formula & space group & functional & result \\
\hline
MgSiN2 & Pna21 & r2SCAN meta-GGA & largest coupling of a longitudinal thickness vibration 0.0 %; largest longitudinal piezoelectric strain coefficient 0.3 pC/N; largest longitudinal piezoelectric stress coefficient 0.07 C/m²; largest transverse coefficient e31,f of a clamped film 0.10 C/m²; largest longitudinal piezoelectric voltage coefficient 3.0 mV m/N; largest harvesting figure e31,f²/ε 0.1 GPa \\
LiMgN$_4$ScW & Pc & r2SCAN meta-GGA & largest coupling of a longitudinal thickness vibration 31.0 %; largest longitudinal piezoelectric strain coefficient 36.2 pC/N; largest longitudinal piezoelectric stress coefficient 2.85 C/m²; largest transverse coefficient e31,f of a clamped film 2.20 C/m²; largest longitudinal piezoelectric voltage coefficient 142.1 mV m/N; largest harvesting figure e31,f²/ε 26.5 GPa \\
lithium metavanadate (LiVO$_3$) & R3c & r2SCAN meta-GGA & largest coupling of a longitudinal thickness vibration 38.9 %; largest longitudinal piezoelectric strain coefficient 92.5 pC/N; largest longitudinal piezoelectric stress coefficient 3.74 C/m²; largest transverse coefficient e31,f of a clamped film 6.17 C/m²; largest longitudinal piezoelectric voltage coefficient 166.1 mV m/N; largest harvesting figure e31,f²/ε 77.6 GPa \\
F$_6$SnTi & P1 & r2SCAN meta-GGA & largest coupling of a longitudinal thickness vibration 23.6 %; largest longitudinal piezoelectric strain coefficient 54.7 pC/N; largest longitudinal piezoelectric stress coefficient 1.23 C/m²; largest transverse coefficient e31,f of a clamped film 0.79 C/m²; largest longitudinal piezoelectric voltage coefficient 275.8 mV m/N; largest harvesting figure e31,f²/ε 2.5 GPa \\
CaCd$_2$MgO$_4$ & Pmn2$_1$ & r2SCAN meta-GGA & largest coupling of a longitudinal thickness vibration 27.4 %; largest longitudinal piezoelectric strain coefficient 83.8 pC/N; largest longitudinal piezoelectric stress coefficient 1.70 C/m²; largest transverse coefficient e31,f of a clamped film 2.34 C/m²; largest longitudinal piezoelectric voltage coefficient 315.4 mV m/N; largest harvesting figure e31,f²/ε 48.6 GPa \\
LiNaTe$_2$Zn & P3m1 & r2SCAN meta-GGA & largest coupling of a longitudinal thickness vibration 2.2 %; largest longitudinal piezoelectric strain coefficient 11.8 pC/N; largest longitudinal piezoelectric stress coefficient 0.30 C/m²; largest transverse coefficient e31,f of a clamped film 0.24 C/m²; largest longitudinal piezoelectric voltage coefficient 112.8 mV m/N; largest harvesting figure e31,f²/ε 0.5 GPa \\
CaGeN$_2$ & Pna2$_1$ & r2SCAN meta-GGA & largest coupling of a longitudinal thickness vibration 6.8 %; largest longitudinal piezoelectric strain coefficient 13.9 pC/N; largest longitudinal piezoelectric stress coefficient 1.32 C/m²; largest transverse coefficient e31,f of a clamped film 1.70 C/m²; largest longitudinal piezoelectric voltage coefficient 94.2 mV m/N; largest harvesting figure e31,f²/ε 22.7 GPa \\
MgTeS3 & P63 & r²SCAN+rVV10 & largest coupling of a longitudinal thickness vibration 17.1 %; largest longitudinal piezoelectric strain coefficient 16.6 pC/N; largest longitudinal piezoelectric stress coefficient 0.91 C/m²; largest transverse coefficient e31,f of a clamped film 0.12 C/m²; largest longitudinal piezoelectric voltage coefficient 178.3 mV m/N; largest harvesting figure e31,f²/ε 0.2 GPa \\
Ba$_9$La$_2$O$_{36}$Ti$_{12}$ & Cm & r2SCAN meta-GGA & largest coupling of a longitudinal thickness vibration 50.1 %; largest longitudinal piezoelectric stress coefficient 9.75 C/m²; largest transverse coefficient e31,f of a clamped film 21.64 C/m²; largest longitudinal piezoelectric voltage coefficient 106.9 mV m/N; largest harvesting figure e31,f²/ε 130.7 GPa; hydrostatic piezoelectric coefficient 41.6 pC/N \\
K$_3$S$_3$SbSe & R3c & r²SCAN+rVV10 & largest coupling of a longitudinal thickness vibration 29.1 %; largest longitudinal piezoelectric stress coefficient 0.75 C/m²; largest transverse coefficient e31,f of a clamped film 1.05 C/m²; largest longitudinal piezoelectric voltage coefficient 796.3 mV m/N; largest harvesting figure e31,f²/ε 9.3 GPa; largest coupling of a shear thickness vibration 53.2 % \\
AlCaCdKS$_4$ & Pc & r2SCAN meta-GGA & largest coupling of a longitudinal thickness vibration 29.9 %; largest longitudinal piezoelectric strain coefficient 61.2 pC/N; largest longitudinal piezoelectric stress coefficient 1.14 C/m²; largest transverse coefficient e31,f of a clamped film 1.58 C/m²; largest longitudinal piezoelectric voltage coefficient 375.7 mV m/N; largest harvesting figure e31,f²/ε 20.5 GPa \\
CdRaS$_4$Si & Ama2 & r²SCAN+rVV10 & largest coupling of a longitudinal thickness vibration 2.2 %; largest longitudinal piezoelectric strain coefficient 6.3 pC/N; largest longitudinal piezoelectric stress coefficient 0.35 C/m²; largest transverse coefficient e31,f of a clamped film 0.29 C/m²; largest longitudinal piezoelectric voltage coefficient 77.7 mV m/N; largest harvesting figure e31,f²/ε 1.1 GPa \\
antiferroelectric orthorhombic sodium niobate & Pbcm & a symmetry test for piezoelectricity & largest coupling of a longitudinal thickness vibration 0.0 %; largest longitudinal piezoelectric strain coefficient 0.0 pC/N; size of the longitudinal piezoelectric coefficient d along c 0.0 pC/N; largest longitudinal piezoelectric stress coefficient 0.00 C/m²; largest transverse coefficient e31,f of a clamped film 0.00 C/m²; largest longitudinal piezoelectric voltage coefficient 0.0 mV m/N \\
SmN & P63mc & r2SCAN meta-GGA & largest coupling of a longitudinal thickness vibration 32.2 %; largest longitudinal piezoelectric strain coefficient 60.1 pC/N; largest longitudinal piezoelectric stress coefficient 5.32 C/m²; largest transverse coefficient e31,f of a clamped film 4.45 C/m²; largest longitudinal piezoelectric voltage coefficient 79.5 mV m/N; largest harvesting figure e31,f²/ε 36.3 GPa \\
BaKNbO$_6$Ti & R3m & r2SCAN meta-GGA & largest coupling of a longitudinal thickness vibration 51.2 %; largest longitudinal piezoelectric stress coefficient 7.07 C/m²; largest transverse coefficient e31,f of a clamped film 15.30 C/m²; largest longitudinal piezoelectric voltage coefficient 118.2 mV m/N; largest harvesting figure e31,f²/ε 139.3 GPa; hydrostatic piezoelectric coefficient 24.7 pC/N \\
ordered Sc$_{0.5}$Al$_{0.5}$N & Pna2$_1$ & r2SCAN meta-GGA & largest coupling of a longitudinal thickness vibration 29.6 %; largest longitudinal piezoelectric strain coefficient 48.3 pC/N; largest longitudinal piezoelectric stress coefficient 3.05 C/m²; largest transverse coefficient e31,f of a clamped film 3.62 C/m²; largest longitudinal piezoelectric voltage coefficient 154.4 mV m/N; largest harvesting figure e31,f²/ε 67.1 GPa \\
B$_2$GaLiO$_5$ & Ima2 & r2SCAN meta-GGA & largest coupling of a longitudinal thickness vibration 1.5 %; largest longitudinal piezoelectric strain coefficient 6.2 pC/N; largest longitudinal piezoelectric stress coefficient 0.53 C/m²; largest transverse coefficient e31,f of a clamped film 0.95 C/m²; largest longitudinal piezoelectric voltage coefficient 62.1 mV m/N; largest harvesting figure e31,f²/ε 9.9 GPa \\
Al$_2$LaN$_3$ & Cmc2$_1$ & r2SCAN meta-GGA & largest coupling of a longitudinal thickness vibration 3.2 %; largest longitudinal piezoelectric strain coefficient 7.2 pC/N; largest longitudinal piezoelectric stress coefficient 1.21 C/m²; largest transverse coefficient e31,f of a clamped film 1.27 C/m²; largest longitudinal piezoelectric voltage coefficient 38.8 mV m/N; largest harvesting figure e31,f²/ε 9.2 GPa \\
silica (SiO$_2$) & R32 & r2SCAN meta-GGA & largest coupling of a longitudinal thickness vibration 0.0 %; largest longitudinal piezoelectric strain coefficient 0.9 pC/N; largest longitudinal piezoelectric stress coefficient 0.03 C/m²; largest transverse coefficient e31,f of a clamped film 0.05 C/m²; largest longitudinal piezoelectric voltage coefficient 29.2 mV m/N; largest harvesting figure e31,f²/ε 0.1 GPa \\
AsO$_5$Ta & C2 & r2SCAN meta-GGA & largest coupling of a longitudinal thickness vibration 44.1 %; largest longitudinal piezoelectric strain coefficient 34.9 pC/N; largest longitudinal piezoelectric stress coefficient 5.46 C/m²; largest transverse coefficient e31,f of a clamped film 2.74 C/m²; largest longitudinal piezoelectric voltage coefficient 86.6 mV m/N; largest harvesting figure e31,f²/ε 21.3 GPa \\
HfSnC6 & P63mc & r2SCAN meta-GGA & largest coupling of a longitudinal thickness vibration 0.2 %; largest longitudinal piezoelectric strain coefficient 1.9 pC/N; largest longitudinal piezoelectric stress coefficient 0.15 C/m²; largest transverse coefficient e31,f of a clamped film 0.24 C/m²; largest longitudinal piezoelectric voltage coefficient 15.2 mV m/N; largest harvesting figure e31,f²/ε 0.5 GPa \\
LiCuAl7O14H5 & R3m & r2SCAN meta-GGA & largest coupling of a longitudinal thickness vibration 23.4 %; largest longitudinal piezoelectric strain coefficient 28.8 pC/N; largest longitudinal piezoelectric stress coefficient 11.71 C/m²; largest transverse coefficient e31,f of a clamped film 1.67 C/m²; largest longitudinal piezoelectric voltage coefficient 19.4 mV m/N; hydrostatic piezoelectric coefficient 35.9 pC/N \\
ScAl2N3 & Cmc21 & r2SCAN meta-GGA & largest coupling of a longitudinal thickness vibration 19.8 %; largest longitudinal piezoelectric strain coefficient 19.9 pC/N; largest longitudinal piezoelectric stress coefficient 2.67 C/m²; largest transverse coefficient e31,f of a clamped film 2.41 C/m²; largest longitudinal piezoelectric voltage coefficient 103.6 mV m/N; largest harvesting figure e31,f²/ε 36.8 GPa \\
pseudobrookite-type O$_5$Sc$_2$Ti & - & a symmetry test for piezoelectricity & largest coupling of a longitudinal thickness vibration 0.0 %; largest longitudinal piezoelectric strain coefficient 0.0 pC/N; size of the longitudinal piezoelectric coefficient d along c 0.0 pC/N; largest longitudinal piezoelectric stress coefficient 0.00 C/m²; largest transverse coefficient e31,f of a clamped film 0.00 C/m²; largest longitudinal piezoelectric voltage coefficient 0.0 mV m/N \\